Q: What does r²SCAN give for Au on Si's site next to Se on Si's site in diamond cubic Si [Fd-3m] (in its lowest form at each charge)?
A: The lowest principal value of the elastic dipole (positive if it expands the crystal) (charge 0) is -0.3 eV, the middle principal value of the elastic dipole (positive if it expands the crystal) (charge 0) is 7.2 eV and the highest principal value of the elastic dipole (positive if it expands the crystal) (charge 0) is 8.5 eV.

Task: estimate the PBE0-D3(BJ)/SMD//B3LYP-D4 result for Ge–Si bond scission in aqueous GeH2(SiH3)-SiH3, a molecular model of SiGe, by H2O with the aid of NH3 (3 additional explicit water molecules, 1 M etchant, direct pathway without adduct formation) (remark: this method missed its lab check; ωB97M-V's barriers for Ge and SiGe are far above those from measured etch rates).
Answer: log10 of the Eyring rate per bond in s⁻¹ (25 °C, 1 mol/L of etchant) -13.5

Q: What does TASK give for Hf substituting for In near the a-HfO2/a-In3GaZn2O8 interface (z = 2.4 Å into a-In3GaZn2O8 (z = 0 at interface 1), bonding neighbors: 6 O) (remark: one site in one model; shallow levels aren't counted)?
A: The stable charge across the gap of amorphous In3GaZn2O8 is 1 e.

Task: estimate the GGA-PBEsol result for a cluster of 3 Nb atoms on the clean Ta termination of θ-TaN(0001) (minimum-energy configuration found, non-reacted with the surface) (remark: the same calculation in r2SCAN+rVV10 missed its lab check; the program warned about an electronic state).
Answer: binding energy per atom against free atoms (positive if bound) 7.21 eV

Q: What does RPBE//rev-vdW-DF2 give for the reaction Si3H8* → SiH3SiH2* + SiH3* on Si-terminated IrSi(011) (axes b < a < c) precovered with 2.5 CH2CHCH2 per nm² (slab cell with a surface area of 1.57 nm²) (remark: it may split as it lands; the layer rearranges into a higher form than its reference, and a lower one may exist; the path may rise further; only an estimate, as no saddle converged; further bonds break past the saddle; the reactant is unbound in this method, so this means little)?
A: The activation barrier from the adsorbed reactant is 1.82 eV.

Task: estimate the DD-r²SCAN result for a Pt interstitial defect (Pt_i) in zinc-blende gallium(III) arsenide [F-43m, #216] (most stable configuration of each charge state).
Answer: relaxation volume (charge 0) 17.1 Å³, slope of the formation energy with tensile biaxial strain in the (001) plane (charge 0) -91 meV/%, slope of the formation energy with tensile strain under uniaxial stress along [110] (charge 0, minimum over orientations) -46 meV/% and slope of the formation energy with tensile strain under uniaxial stress along [110] (charge 0, maximum over orientations) -44 meV/%

Q: What does transition-state theory with Eckart tunneling on PBE0-D3(BJ)//ωB97X-D3(BJ) give for the ligand-exchange reaction MoCl5 + Al(N(CH3)2)3 → Mo(N(CH3)2)Cl4 + Al(N(CH3)2)2Cl in the gas phase (remark: not checked against measurements; in ωB97M-V at 300 °C it's limited by collisions, so only an upper bound; overstated, as the saddle lies below the reactants)?
A: The log10 of the rate constant in cm³ molecule⁻¹ s⁻¹ (100 °C, high-pressure limit) is -9.7, the log10 of the rate constant in cm³ molecule⁻¹ s⁻¹ (200 °C, high-pressure limit) is -9.6, the log10 of the rate constant in cm³ molecule⁻¹ s⁻¹ (300 °C, high-pressure limit) is -9.6 and the log10 of the rate constant in cm³ molecule⁻¹ s⁻¹ (400 °C, high-pressure limit) is -9.5.

Task: estimate the HSE06 (partly with r²SCAN force constants) + T-matrix result for Pt on Al's site in wurtzite AlN [P63mc] (charge +1, 2 unpaired electrons) (remark: not checked against measurements; the defect's scattering is probably a little low; a charged defect's resonance can depend on the cell's size; leaves out scattering by the defect's spin or reorientation).
Answer: lowest resonant phonon-scattering frequency (sharp or broad, from the scattering phase shifts) 2.2 THz

Q: What does GGA-PBEsol give for the band of the Hf-O stretch of OH bonded to Hf (mixed with the bend of OH bonded to Hf; the 3rd highest in wavenumber of 3 such; 2 modes per cell) at the reacting site before the step Hf-O-H* + SiCl4 → Hf-O-SiCl3* + HCl (earlier: HfCl4 binds at O-H and loses Cl as HCl, then H2O replaces the grafted group's Cl with OH, releasing HCl (three times)) on α-cristobalite SiO2(101) surface with 4.9 single silanol groups per nm² (1.6 nm² per periodic cell) (remark: such values missed their lab check in r2SCAN+rVV10)?
A: The harmonic wavenumber (intensity-weighted mean) is 532 cm-1.

Q: What does r²SCAN+rVV10 give for a freestanding (211)-oriented antipolar Pbca Hf0.5Zr0.5O2 thin film with a thickness of 5 cation layers (indices for lattice parameters 10.0, 5.2 and 5.1 Å, cation planes alternately Hf and Zr, ε_biaxial = -3%, pristine surfaces) (remark: not checked against measurements)?
A: The mean bond length of O bound to 2 cations (at the face with the lower vacuum level) is 2.00 Å, the mean Bader charge of O bound to 2 cations (at the face with the lower vacuum level) is -1.26 e, the mean bond length of O bound to 3 cations (at the face with the lower vacuum level) is 2.14 Å, the mean Bader charge of O bound to 3 cations (at the face with the lower vacuum level) is -1.33 e, the mean bond length of O bound to 4 cations (at the face with the lower vacuum level) is 2.17 Å and the mean Bader charge of O bound to 4 cations (at the face with the lower vacuum level) is -1.35 e.

Task: estimate the RPBE+D4 result for B at the coincidence interface of Ru(0001) with two sheets of graphene (one solute atom per 0.82 nm², matched at 13:16 surface cells, rotated by 13.9°, graphene strained by -1% and -1%) (remark: not checked against measurements; an idealized interface, with no sites tried inside the graphene; its dispersion energy is unsure; its electronic state is unsure).
Answer: segregation energy from an interstitial site in bulk Ru (negative if bound) (most stable site) -0.34 eV

Task: estimate the r²SCAN+rVV10 on rescaled r²SCAN geometries result for P trapped at a vacancy of N in ZrN [Fm-3m] (P next to 6 Zr) (remark: not checked against measurements).
Answer: binding energy of interstitial P to the vacancy (positive if they attract, without zero-point energy) 5.87 eV and binding energy of interstitial P to the vacancy (positive if they attract, with zero-point energy from r2SCAN) 5.87 eV

Task: estimate the r²SCAN molecular dynamics result for one impact of a neutral 15 eV Ar atom on one-layer-thick 2D WSe2 (at normal incidence, aiming point 0.1 Å from the highest-lying W atom, impact line 1.84 Å from a top Se and 1.87 Å from another top Se, slab temperature 0 K, depths taken below the host's highest atom, negative above it) (remark: one trajectory, not a mean).
Answer: depth of the projectile (at 1.3 fs) -3.44 Å, depth of the projectile (at 8.9 fs) -2.79 Å, depth of the projectile (at 16.7 fs) -2.14 Å, depth of the projectile (at 24.9 fs) -1.50 Å, depth of the projectile (at 35.9 fs) -0.89 Å and depth of the projectile (at 38.7 fs) -0.81 Å

Task: estimate the rev-vdW-DF2 result for the reaction SiH3N(CH3)2* → N(CH3)2* + SiH3* on Si-terminated PtSi(011) (axes b < a < c) precovered with 5.1 F per nm² (slab cell with a surface area of 1.58 nm²) (remark: this method missed its lab check on clean surfaces' barriers; the surface itself rearranges; the layer rearranges into a higher form than its reference, and a lower one may exist).
Answer: activation barrier from the adsorbed reactant 0.89 eV

Q: What does r²SCAN+rVV10 on rescaled rev-vdW-DF2 geometries give for H substituting for one Co atom 4.0 Å beneath the (0001) surface of ferromagnetic Co (H at the vacancy edge, cost of creating the vacancy included) (remark: the same calculation in rev-vdW-DF2 missed its lab check on pure metals)?
A: The substitution energy (H taken from gaseous ½ H2, Co returned to ferromagnetic solid Co) is 1.96 eV.

Q: What does HSE06 ΔSCF on r²SCAN+rVV10 geometries give for a Cl atom (bonded to As and In of the surface) of reacted ClF3 (split into Cl (on As and In), F (on Ga), F (on In) and F (on Ga and In)) on bare In0.5Ga0.5As(110) (coverage 0.69 per nm²) (remark: not checked against measurements; the alloy is an ordered stand-in; other products may be lower)?
A: The core-level Cl 2p3/2 binding-energy shift (relative to Cl bonded to 3 F in gaseous ClF3) is -9.35 eV.